Relaxed structures from a DFT study of interstitial B near the interface of SiO2 on Si(001) (model 2)

They can include metastable forms and reference structures, such as a clean host or a free molecule. Learned potentials proposed many of the starting structures, and made any amorphous part.

A periodic cell (BH6O84Si167, charge +3), relaxed in r2SCAN:
258
Lattice="12.1738 0 0 0 12.1738 0 0.0833 -0.0539 29.9199" pbc="T T T"
H 12.149 8.17 0.074
Si 9.075 6.919 0.195
Si 7.003 10.727 0.519
Si 4.121 5.238 0.666
O 7.867 7.898 0.689
Si 0.938 0.38 0.797
O 8.623 5.539 0.918
H 3.524 1.217 1.127
Si 10.073 2.977 1.074
O 3.893 6.788 1.088
Si 11.169 7.727 1.08
Si 4.913 1.742 1.204
Si 0.035 4.068 1.2
O 2.035 11.393 1.167
Si 10.903 11.616 1.248
Si 7.312 8.833 1.92
O 2.974 9.074 1.935
Si 6.141 0.03 2.201
Si 8.743 4.561 2.221
Si 1.14 2.308 2.284
Si 4.746 3.737 2.363
Si 3.55 7.628 2.432
Si 9.916 1.115 2.478
Si 12.062 6.037 2.45
Si 10.98 9.621 2.455
Si 2.503 10.545 2.473
Si 6.744 4.251 3.529
Si 5.602 7.986 3.543
Si 7.925 0.639 3.634
Si 9.017 9.168 3.639
Si 4.358 11.486 3.63
Si 2.966 2.982 3.669
Si 1.783 6.636 3.723
Si 10.281 5.43 3.819
Si 0.604 10.203 3.849
Si 11.65 1.798 3.86
Si 6.142 6.1 4.899
Si 3.678 1.148 4.986
Si 7.314 2.458 4.987
Si 9.64 7.319 5.033
Si 4.935 9.701 5.029
Si 8.48 10.976 5.023
Si 2.406 4.8 5.058
Si 0.026 12.087 5.135
Si 10.984 3.632 5.159
Si 1.222 8.399 5.168
Si 4.294 5.465 6.318
Si 1.886 0.559 6.418
Si 5.498 1.816 6.351
Si 9.114 3.018 6.425
Si 7.851 6.687 6.421
Si 11.48 7.87 6.446
Si 3.088 9.082 6.422
Si 6.703 10.361 6.432
Si 10.32 11.53 6.424
Si 0.618 4.25 6.496
Si 4.905 3.645 7.713
Si 6.1 0.014 7.766
Si 9.729 1.183 7.781
Si 1.246 2.377 7.789
Si 8.52 4.857 7.764
Si 12.153 6.072 7.819
Si 3.685 7.251 7.756
Si 7.274 8.515 7.773
Si 10.919 9.708 7.789
Si 2.465 10.906 7.78
Si 11.569 1.767 9.143
Si 3.084 3.027 9.097
Si 6.698 4.241 9.132
Si 1.822 6.715 9.13
Si 9.087 9.114 9.147
Si 0.603 10.336 9.119
Si 4.287 11.569 9.12
Si 7.926 0.597 9.158
Si 10.313 5.46 9.166
Si 5.458 7.908 9.153
Si 2.473 4.86 10.428
Si 3.673 1.201 10.481
Si 7.308 2.417 10.515
Si 10.947 3.601 10.48
Si 6.132 6.086 10.48
Si 9.721 7.308 10.504
Si 1.204 8.537 10.505
Si 4.86 9.75 10.5
Si 8.511 10.931 10.518
Si 12.17 12.11 10.541
Si 0.633 4.236 11.758
Si 4.284 5.476 11.795
Si 1.865 0.579 11.856
Si 5.477 1.795 11.878
Si 9.129 3.017 11.891
Si 7.911 6.73 11.891
Si 11.527 7.95 11.861
Si 3.012 9.205 11.852
Si 6.676 10.371 11.869
Si 10.34 11.463 11.918
Si 1.261 2.439 13.133
Si 12.173 6.063 13.06
Si 3.685 7.338 13.08
Si 9.697 1.126 13.217
Si 4.89 3.661 13.173
Si 8.52 4.889 13.227
Si 7.314 8.585 13.244
Si 2.427 10.97 13.331
Si 6.021 12.137 13.282
Si 10.94 9.664 13.408
Si 1.823 6.742 14.324
Si 11.617 1.722 14.423
Si 3.062 3.058 14.522
Si 10.437 5.419 14.497
Si 5.442 7.973 14.49
Si 7.86 0.535 14.619
Si 6.691 4.261 14.57
Si 9.045 9.132 14.796
Si 0.61 10.393 14.756
Si 4.251 11.521 14.763
Si 2.436 4.996 15.704
Si 10.955 3.481 15.751
Si 6.041 6.149 15.804
Si 7.367 2.442 15.894
Si 1.484 8.474 15.868
Si 3.64 1.298 15.974
Si 12.15 0.143 16.059
Si 4.928 9.611 16.125
Si 8.923 7.174 16.224
Si 8.47 11.016 16.196
B 10.585 6.299 16.296
O 7.434 6.66 16.608
Si 0.505 4.458 16.939
Si 11.819 7.634 16.899
Si 4.057 6.032 17.071
Si 5.521 1.99 17.233
Si 9.321 2.589 17.218
Si 10.098 0.27 17.282
O 11.713 5.889 17.317
Si 3.342 8.302 17.329
Si 1.771 0.984 17.369
Si 6.762 10.009 17.576
O 5.239 3.356 18.064
O 5.964 0.87 18.305
O 11.447 8.407 18.254
H 2.146 12.067 18.302
Si 1.404 3.067 18.583
O 9.166 3.388 18.657
Si 4.231 4.423 18.74
O 3.02 8.605 18.901
O 8.943 7.795 19.028
O 2.835 3.666 19.091
Si 5.989 11.623 19.067
Si 7.393 8.372 19.277
O 9.829 10.175 19.252
Si 10.301 8.651 19.371
O 6.327 7.155 19.506
Si 10.452 11.658 19.454
O 4.497 11.339 19.631
O 0.422 2.932 19.846
O 12.031 11.662 19.853
O 4.912 4.974 20.086
Si 8.888 3.219 20.262
O 7.035 11.7 20.3
O 7.861 1.99 20.461
Si 2.957 8.348 20.513
H 7.431 9.143 20.536
O 9.617 0.099 20.692
Si 5.43 6.398 20.657
O 2.301 0.023 20.8
O 10.996 8.453 20.788
O 1.466 7.855 20.89
O 10.277 2.878 21.006
O 8.225 4.512 20.975
O 4.119 7.306 20.961
Si 3.63 11.275 20.998
Si 8.082 0.5 21.054
Si 0.729 12.065 21.18
Si 11.855 2.712 21.268
O 3.213 9.742 21.263
Si 12.206 7.803 21.648
O 0.119 1.252 21.788
O 11.779 6.254 21.752
O 6.332 6.021 21.948
O 4.55 11.758 22.22
Si 7.337 4.789 22.324
O 0.634 10.902 22.262
O 0.119 3.765 22.386
H 7.893 0.419 22.501
O 6.565 3.42 22.748
Si 12.03 5.237 22.973
O 12.216 8.559 23.086
Si 12.199 10.125 23.524
O 8.252 5.205 23.594
O 1.171 5.76 23.725
Si 4.582 0.013 23.777
O 4.951 1.578 23.786
O 10.701 10.691 23.772
O 10.816 5.317 24.015
Si 6.118 2.635 24.103
O 3.118 11.878 24.399
Si 9.44 4.775 24.617
O 5.695 11.388 24.617
O 9.578 3.161 24.724
O 7.353 1.838 24.802
O 0.967 10.379 24.823
O 8.199 10.638 24.755
O 6.32 8.869 24.945
O 3.249 5.166 25.027
O 5.606 6.346 24.955
Si 9.725 11.072 25.008
O 5.527 3.735 25.119
O 9.686 0.516 25.208
Si 1.667 5.371 25.198
Si 6.721 10.384 25.33
Si 8.855 1.895 25.419
Si 4.759 5.085 25.509
Si 2.368 10.916 25.454
O 0.977 3.953 25.62
Si 6.053 7.593 25.88
O 3.317 9.67 25.861
O 9.217 5.437 26.081
O 1.297 6.595 26.199
O 10.297 10.159 26.216
O 2.901 2.36 26.564
O 7.389 7.235 26.718
O 0.434 1.532 26.828
Si 1.381 2.871 26.763
O 2.1 11.69 26.846
O 4.873 7.899 26.944
O 8.775 2.199 27.008
O 6.669 10.533 26.968
H 3.637 2.657 27.11
O 4.739 5.161 27.129
Si 8.286 6.013 27.265
Si 3.729 8.977 27.273
O 12.016 8.478 27.496
Si 1.096 7.413 27.58
Si 11.118 9.845 27.558
Si 0.886 0.193 27.653
O 7.322 4.805 27.775
O 2.427 8.28 27.932
O 11.974 11.188 27.872
O 5.439 2.916 28.083
O 1.182 3.661 28.15
Si 5.785 4.507 28.153
O 5.495 0.287 28.259
O 4.4 10.051 28.306
Si 5.811 10.861 28.321
O 9.276 0.12 28.495
Si 8.875 1.693 28.518
O 9.162 6.583 28.516
O 0.916 6.263 28.734
O 9.992 9.745 28.757
Si 5.869 1.666 29.024
O 1.287 0.692 29.155
O 7.461 1.796 29.296
Si 1.324 4.775 29.28
O 9.886 2.606 29.396
O 5.506 5.115 29.622
Si 9.383 11.054 29.561
O 2.881 4.727 29.779

A periodic cell (BH6O84Si167, charge +3), relaxed in r2SCAN:
258
Lattice="12.1738 0 0 0 12.1738 0 0.0833 -0.0539 29.9199" pbc="T T T"
H 12.151 8.178 0.071
Si 9.078 6.917 0.187
Si 7.009 10.727 0.517
Si 4.122 5.243 0.66
O 7.87 7.889 0.694
Si 0.942 0.388 0.802
O 8.638 5.53 0.905
H 3.534 1.222 1.126
Si 10.079 2.98 1.082
O 3.891 6.792 1.081
Si 11.17 7.733 1.075
Si 4.924 1.747 1.202
Si 0.038 4.075 1.205
O 2.041 11.403 1.165
Si 10.908 11.622 1.253
Si 7.317 8.833 1.919
O 2.979 9.082 1.928
Si 6.15 0.033 2.199
Si 8.747 4.568 2.222
Si 1.146 2.316 2.286
Si 4.75 3.744 2.357
Si 12.066 6.047 2.45
Si 3.554 7.636 2.425
Si 9.919 1.117 2.487
Si 10.982 9.623 2.458
Si 2.511 10.553 2.47
Si 6.746 4.261 3.524
Si 5.603 7.99 3.537
Si 7.927 0.645 3.638
Si 9.021 9.176 3.639
Si 4.366 11.492 3.625
Si 2.971 2.99 3.666
Si 1.788 6.648 3.717
Si 10.284 5.445 3.816
Si 0.612 10.214 3.844
Si 11.654 1.81 3.862
Si 6.145 6.108 4.898
Si 3.686 1.156 4.979
Si 7.313 2.47 4.985
Si 9.644 7.329 5.038
Si 4.94 9.704 5.025
Si 8.484 10.981 5.03
Si 2.413 4.812 5.05
Si 0.031 12.096 5.135
Si 10.988 3.647 5.157
Si 1.227 8.407 5.168
Si 5.494 1.836 6.349
Si 4.296 5.478 6.313
Si 1.894 0.574 6.411
Si 9.113 3.037 6.418
Si 7.854 6.699 6.417
Si 11.49 7.885 6.444
Si 3.095 9.093 6.419
Si 6.7 10.365 6.427
Si 10.326 11.544 6.423
Si 0.624 4.272 6.486
Si 6.091 0.024 7.75
Si 4.899 3.662 7.72
Si 9.733 1.204 7.771
Si 1.262 2.401 7.775
Si 8.517 4.87 7.766
Si 12.16 6.085 7.82
Si 3.688 7.258 7.758
Si 7.278 8.522 7.776
Si 10.935 9.722 7.791
Si 2.47 10.919 7.778
Si 7.914 0.611 9.125
Si 11.585 1.799 9.114
Si 3.076 3.061 9.113
Si 6.693 4.261 9.133
Si 1.83 6.726 9.133
Si 9.099 9.126 9.133
Si 0.618 10.35 9.125
Si 4.282 11.603 9.12
Si 10.318 5.47 9.159
Si 5.462 7.918 9.151
Si 12.197 -0.015 10.512
Si 3.672 1.236 10.498
Si 7.292 2.415 10.49
Si 10.956 3.609 10.473
Si 2.45 4.881 10.47
Si 6.12 6.096 10.499
Si 9.73 7.317 10.495
Si 1.221 8.541 10.514
Si 4.865 9.773 10.48
Si 8.523 10.957 10.483
Si 9.127 2.976 11.839
Si 0.6 4.266 11.806
Si 4.27 5.5 11.832
Si 3.037 9.232 11.849
Si 6.689 10.394 11.827
Si 1.858 0.627 11.874
Si 5.476 1.83 11.895
Si 7.927 6.729 11.881
Si 11.536 7.954 11.857
Si 10.36 11.522 11.852
Si 8.547 4.828 13.148
Si 12.125 6.085 13.14
Si 3.712 7.382 13.119
Si 9.707 1.128 13.218
Si 1.23 2.472 13.19
Si 4.881 3.687 13.226
Si 7.35 8.621 13.2
Si 10.978 9.748 13.3
Si 2.439 11.002 13.314
Si 6.043 12.148 13.257
Si 1.797 6.836 14.337
Si 11.587 1.736 14.489
Si 10.33 5.425 14.549
Si 5.523 8.006 14.509
Si 7.867 0.519 14.618
Si 3.038 3.072 14.588
Si 6.744 4.298 14.557
Si 9.127 9.206 14.668
Si 0.601 10.43 14.698
Si 4.272 11.537 14.722
Si 2.69 5.161 15.663
Si 6.398 6.258 15.816
Si 9.424 7.173 15.837
Si 7.373 2.449 15.858
Si 10.931 3.508 15.854
Si 1.215 8.494 15.893
Si 3.658 1.264 15.989
Si 12.155 0.107 16.081
Si 4.873 9.63 16.103
Si 8.465 10.966 16.18
O 7.905 6.714 16.423
Si 11.462 7.684 17.039
Si 0.873 5.148 17.121
Si 4.306 6.136 17.063
Si 5.55 1.975 17.23
B 0.124 3.425 17.233
Si 10.094 0.184 17.323
Si 9.281 2.501 17.26
Si 3.231 8.313 17.279
Si 1.886 0.625 17.415
Si 6.724 9.954 17.58
O 12.202 6.357 17.739
O 5.235 3.311 18.098
H 2.333 11.544 18.075
O 6.074 0.846 18.257
O 11.168 8.678 18.269
Si 1.399 2.637 18.537
Si 4.165 4.397 18.637
O 9.063 3.333 18.664
O 2.701 3.662 18.696
O 2.991 8.595 18.871
Si 6.02 11.62 19.067
O 8.828 7.798 19.276
Si 7.25 8.287 19.312
O 6.245 6.992 19.439
Si 10.143 8.725 19.52
O 9.607 10.233 19.553
O 4.506 11.437 19.622
Si 10.381 11.658 19.551
O 0.599 2.763 19.929
O 11.973 11.618 19.911
O 4.665 4.918 20.08
Si 8.884 3.217 20.287
O 7.055 11.716 20.309
Si 2.94 8.361 20.487
O 7.828 2.031 20.571
Si 5.319 6.307 20.622
H 7.044 9.071 20.551
O 2.259 0.025 20.778
O 9.619 0.241 20.755
O 10.989 8.463 20.84
O 10.34 2.917 20.912
O 4.087 7.308 20.945
O 1.455 7.889 20.894
O 8.248 4.52 21.006
Si 3.617 11.309 20.973
Si 8.056 0.525 21.112
O 3.237 9.764 21.204
Si 0.7 12.033 21.218
Si 11.886 2.66 21.282
O 11.8 6.241 21.736
Si 12.205 7.798 21.665
O 0.061 1.196 21.863
O 6.235 5.921 21.9
O 4.511 11.787 22.215
Si 7.309 4.769 22.326
O 0.674 10.862 22.295
O 0.132 3.743 22.379
H 7.84 0.384 22.551
O 6.579 3.385 22.773
Si 12.021 5.216 22.955
O 12.224 8.528 23.12
O 8.2 5.237 23.599
Si 12.206 10.096 23.551
O 1.147 5.745 23.732
Si 4.561 0.011 23.779
O 4.929 1.576 23.81
O 10.708 10.677 23.776
O 10.782 5.294 23.968
Si 6.106 2.62 24.128
O 3.104 11.867 24.409
Si 9.406 4.779 24.594
O 5.689 11.376 24.592
O 9.523 3.161 24.687
O 8.197 10.633 24.752
O 7.322 1.814 24.85
O 6.314 8.866 24.941
O 0.959 10.361 24.859
O 3.234 5.163 25.028
O 5.588 6.349 24.953
Si 9.724 11.069 25.004
O 5.515 3.737 25.125
O 9.679 0.516 25.192
Si 1.652 5.366 25.202
Si 6.714 10.382 25.32
Si 8.844 1.89 25.418
Si 4.744 5.087 25.509
Si 2.364 10.907 25.472
O 0.964 3.948 25.628
Si 6.048 7.592 25.876
O 3.323 9.666 25.872
O 9.217 5.433 26.067
O 1.287 6.593 26.201
O 10.294 10.167 26.222
O 2.897 2.364 26.568
O 7.391 7.232 26.703
O 0.433 1.526 26.83
Si 1.376 2.868 26.769
O 2.106 11.686 26.863
O 8.814 2.207 27.006
O 4.88 7.898 26.954
O 6.658 10.54 26.957
H 3.633 2.657 27.116
O 4.729 5.165 27.129
Si 8.286 6.01 27.253
Si 3.732 8.972 27.283
O 12.014 8.48 27.498
Si 1.093 7.413 27.581
Si 11.118 9.847 27.56
Si 0.887 0.191 27.661
O 7.317 4.804 27.762
O 2.428 8.273 27.936
O 11.976 11.187 27.88
O 5.433 2.919 28.08
Si 5.781 4.51 28.147
O 1.175 3.656 28.157
O 5.494 0.288 28.261
O 4.402 10.048 28.316
Si 5.811 10.862 28.319
O 9.284 0.123 28.498
Si 8.888 1.697 28.516
O 9.158 6.583 28.507
O 0.911 6.262 28.735
O 9.993 9.746 28.761
Si 5.872 1.67 29.018
O 1.284 0.701 29.16
O 7.467 1.803 29.277
Si 1.323 4.775 29.281
O 9.893 2.607 29.406
O 5.509 5.119 29.617
Si 9.386 11.057 29.563
O 2.883 4.728 29.772

A periodic cell (BH6O84Si167, net moment 1 μB), relaxed in r2SCAN:
258
Lattice="12.1738 0 0 0 12.1738 0 0.0833 -0.0539 29.9199" pbc="T T T"
H 12.127 8.184 0.057
Si 9.072 6.955 0.204
Si 7.025 10.749 0.534
Si 4.108 5.247 0.667
O 7.853 7.936 0.66
Si 0.93 0.409 0.82
O 8.607 5.577 0.917
H 3.52 1.233 1.114
Si 10.058 3.012 1.086
O 3.854 6.798 1.055
Si 11.165 7.76 1.09
O 2.039 11.423 1.144
Si 4.905 1.76 1.217
Si 0.022 4.1 1.22
Si 10.905 11.645 1.258
Si 7.313 8.845 1.935
O 2.978 9.1 1.884
Si 6.14 0.053 2.208
Si 8.73 4.596 2.224
Si 1.127 2.336 2.297
Si 4.731 3.758 2.37
Si 3.534 7.65 2.412
Si 9.912 1.153 2.476
Si 12.05 6.071 2.462
Si 10.989 9.657 2.465
Si 2.507 10.564 2.455
Si 6.734 4.277 3.529
Si 5.583 8.003 3.501
Si 7.921 0.665 3.631
Si 9.025 9.192 3.618
Si 4.347 11.497 3.613
Si 2.95 3.006 3.678
Si 1.79 6.678 3.703
Si 10.265 5.464 3.816
Si 0.629 10.225 3.829
Si 11.636 1.816 3.87
Si 6.124 6.13 4.892
Si 3.668 1.165 4.973
Si 7.299 2.482 4.985
Si 2.384 4.84 5.048
Si 9.631 7.354 5.041
Si 4.931 9.715 5.013
Si 8.482 10.998 5.015
Si 0.035 12.111 5.125
Si 10.962 3.66 5.153
Si 1.214 8.432 5.167
Si 5.477 1.834 6.346
Si 4.284 5.482 6.302
Si 1.88 0.57 6.411
Si 9.101 3.039 6.421
Si 7.849 6.707 6.402
Si 11.492 7.891 6.431
Si 3.095 9.096 6.401
Si 6.695 10.364 6.403
Si 10.324 11.546 6.402
Si 0.607 4.275 6.48
Si 6.085 0.017 7.736
Si 4.873 3.664 7.711
Si 3.671 7.271 7.741
Si 9.727 1.201 7.76
Si 1.239 2.405 7.767
Si 8.491 4.876 7.763
Si 12.132 6.092 7.815
Si 7.271 8.534 7.767
Si 10.927 9.733 7.777
Si 2.466 10.927 7.763
Si 7.91 0.594 9.111
Si 11.573 1.788 9.116
Si 3.055 3.05 9.11
Si 6.678 4.25 9.123
Si 1.823 6.718 9.118
Si 5.456 7.915 9.127
Si 9.1 9.127 9.124
Si 0.61 10.339 9.11
Si 4.27 11.584 9.107
Si 10.309 5.463 9.153
Si 3.659 1.22 10.483
Si 7.281 2.397 10.474
Si 10.934 3.605 10.47
Si 2.426 4.881 10.461
Si 6.086 6.094 10.476
Si 9.712 7.319 10.485
Si 1.211 8.539 10.499
Si 4.842 9.762 10.463
Si 8.521 10.957 10.488
Si 12.189 12.145 10.504
Si 9.111 2.967 11.827
Si 0.586 4.26 11.802
Si 4.257 5.486 11.821
Si 7.898 6.726 11.846
Si 11.529 7.942 11.846
Si 6.662 10.38 11.799
Si 1.852 0.59 11.864
Si 5.471 1.801 11.869
Si 3.029 9.193 11.854
Si 10.363 11.52 11.871
Si 8.499 4.832 13.111
Si 12.094 6.08 13.142
Si 3.658 7.34 13.138
Si 9.723 1.148 13.229
Si 1.239 2.453 13.154
Si 4.886 3.662 13.188
Si 7.298 8.612 13.161
Si 6.032 12.124 13.244
Si 10.973 9.726 13.309
Si 2.433 10.969 13.318
Si 1.773 6.74 14.388
Si 11.602 1.828 14.495
Si 3.068 3.04 14.528
Si 6.73 4.268 14.532
Si 10.263 5.435 14.51
Si 5.491 7.962 14.495
Si 7.87 0.5 14.583
Si 9.073 9.187 14.626
Si 0.612 10.365 14.729
Si 4.272 11.5 14.73
Si 2.531 5.003 15.712
Si 7.408 2.427 15.822
Si 6.308 6.204 15.81
Si 9.301 7.157 15.794
Si 10.968 3.633 15.857
Si 12.155 0.126 16.017
Si 3.685 1.264 15.968
Si 1.191 8.391 15.952
Si 4.856 9.571 16.111
Si 8.489 10.963 16.143
O 7.814 6.688 16.433
Si 11.193 8.113 16.869
Si 0.717 4.301 17.014
Si 4.205 6.025 17.059
Si 10.106 0.237 17.249
Si 5.598 1.979 17.193
Si 9.33 2.557 17.199
Si 3.215 8.229 17.306
Si 1.856 0.721 17.355
Si 6.747 9.951 17.54
O 5.381 3.352 18.047
O 0.218 5.516 18.138
H 2.237 11.679 18.122
O 6.055 0.858 18.269
Si 1.57 2.765 18.52
O 11.303 8.079 18.504
O 9.01 3.264 18.656
Si 4.291 4.354 18.703
B 11.365 5.471 18.917
O 3 8.541 18.907
O 2.968 3.461 19.027
Si 6.042 11.607 19.023
O 9.883 10.14 19.219
Si 7.253 8.375 19.353
Si 10.484 11.629 19.419
O 6.237 7.091 19.473
O 8.804 7.84 19.463
Si 10.223 8.612 19.584
O 4.546 11.38 19.62
O 0.537 2.803 19.773
O 12.061 11.651 19.862
O 4.868 4.905 20.109
Si 8.899 3.182 20.271
O 7.085 11.681 20.264
Si 2.952 8.329 20.516
O 7.892 1.967 20.633
Si 5.38 6.341 20.649
H 6.986 9.183 20.565
O 9.659 0.063 20.675
O 2.328 0.012 20.782
O 10.34 2.842 20.913
O 8.261 4.484 20.998
O 4.074 7.248 20.992
O 1.455 7.918 20.966
O 10.987 8.629 20.992
Si 3.667 11.275 20.968
Si 8.129 0.434 21.073
Si 11.917 2.709 21.175
O 3.279 9.734 21.227
Si 0.755 12.075 21.178
O 0.165 1.273 21.792
O 11.742 6.364 21.84
Si 12.213 7.895 21.753
O 6.323 5.996 21.927
O 0.156 3.83 22.245
O 4.555 11.75 22.223
Si 7.354 4.792 22.316
O 0.677 10.94 22.299
H 7.945 0.24 22.512
O 6.582 3.436 22.78
Si 12.039 5.245 22.945
O 0.121 8.615 23.212
O 8.268 5.238 23.587
Si 12.232 10.196 23.576
O 1.185 5.738 23.715
Si 4.599 0.021 23.77
O 4.958 1.588 23.768
O 10.723 10.748 23.79
O 10.847 5.243 24.02
Si 6.117 2.643 24.113
O 3.145 11.916 24.425
Si 9.44 4.777 24.613
O 5.716 11.398 24.609
O 9.536 3.162 24.724
O 7.329 1.827 24.831
O 8.213 10.634 24.766
O 6.327 8.878 24.945
O 0.969 10.492 24.888
O 3.255 5.198 25.039
O 5.62 6.347 24.96
Si 9.733 11.089 25.025
O 5.511 3.734 25.129
O 9.671 0.53 25.24
Si 1.669 5.379 25.197
Si 6.73 10.392 25.338
Si 8.831 1.902 25.444
Si 4.763 5.094 25.521
Si 2.397 10.973 25.497
O 0.992 3.954 25.616
Si 6.062 7.601 25.879
O 3.327 9.702 25.872
O 9.224 5.452 26.075
O 1.283 6.604 26.192
O 10.312 10.169 26.22
O 2.924 2.428 26.594
O 7.4 7.247 26.714
O 0.461 1.538 26.817
Si 1.388 2.892 26.781
O 4.874 7.91 26.932
O 2.163 11.738 26.899
O 8.761 2.227 27.023
O 6.67 10.544 26.97
O 4.75 5.175 27.137
H 3.64 2.669 27.192
Si 8.298 6.027 27.271
Si 3.74 8.994 27.279
O 12.023 8.491 27.491
Si 1.099 7.421 27.581
Si 11.132 9.863 27.568
Si 0.91 0.217 27.676
O 7.325 4.821 27.773
O 2.433 8.288 27.917
O 12.011 11.197 27.854
O 5.45 2.925 28.087
O 1.136 3.681 28.154
Si 5.791 4.517 28.167
O 5.505 0.298 28.261
O 4.418 10.056 28.313
Si 5.833 10.87 28.349
O 9.289 0.148 28.49
Si 8.877 1.715 28.535
O 9.17 6.601 28.516
O 0.928 6.274 28.73
O 10.006 9.779 28.758
Si 5.867 1.674 29.044
O 1.271 0.739 29.17
O 7.462 1.807 29.307
Si 1.315 4.783 29.299
O 9.879 2.647 29.395
O 5.506 5.128 29.627
Si 9.394 11.088 29.578
O 2.89 4.714 29.742
